With PBEsol, we obtain for Sr₄Hg₃Ga (space group Pmm2, orthorhombic) a calculated band gap of 0.0 eV.